Computed values

Calculations on the gas-phase dissociation C2F5 → CF3 + CF2 (parent molecule: pentafluoroethyl radical) with CCSD(T)//ωB97X-D3(BJ) (remark: not checked against measurements) yield a bond strength (BDE, 0 K) of 2.37 eV.

Calculations on the gas-phase dissociation Y(MeCp)3 → Y(MeCp)2 + MeCp with PBE0-D3(BJ)//ωB97X-D3(BJ) (remark: not checked against measurements) yield a bond strength (BDE, 0 K) of 3.87 eV.

With B2GP-PLYP-D3(BJ)//ωB97X-D3(BJ), we obtain for the gas-phase dissociation Rh(acac)(chd) → Rh(chd) + acac (acac: acetylacetonato, chd: 1,3-cyclohexadiene) (remark: not checked against measurements) a bond strength (BDE, 0 K) of 4.86 eV.

Calculations on the gas-phase atomization of YBr to Y + Br with PBE0-D3(BJ)//ωB97X-D3(BJ) (remark: not checked against measurements; includes a large, rough spin-orbit shift; an atom's spin-orbit lowering may be too small) yield a bond strength (BDE, 0 K) of 4.45 eV.

With ωB97M-V//ωB97X-D3(BJ), we obtain for the gas-phase dissociation InMe2(NiPr2) → InMe2 + NiPr2 (remark: not checked against measurements) a bond strength (BDE, 0 K) of 2.69 eV.

With PBE0-D3(BJ)//ωB97X-D3(BJ), we obtain for the gas-phase atomization of MnS to Mn + S (remark: not checked against measurements) a bond strength (BDE, 0 K) of 3.23 eV.

Calculations on the gas-phase dissociation Ru(acac)(cod) → Ru(acac) + cod (acac: acetylacetonato, cod: 1,5-cyclooctadiene) with PBE0-D3(BJ)//ωB97X-D3(BJ) (remark: not checked against measurements; a ground state's spin is unsure) yield a bond strength (BDE, 0 K) of 3.95 eV.

Calculations on the gas-phase dissociation MoCl2 → MoCl + Cl with B2GP-PLYP-D3(BJ)//ωB97X-D3(BJ) (remark: not checked against measurements) yield a bond strength (BDE, 0 K) of 3.95 eV.